Formula & Space group & Theory & Average volume per atom [A^3/atom] \\
\hline
FeScTaO5 & P21/c & r²SCAN+U & 12.9 \\
strontium gallium silicide (Sr2Ga3Si4) & #12 & r²SCAN & 22.9 \\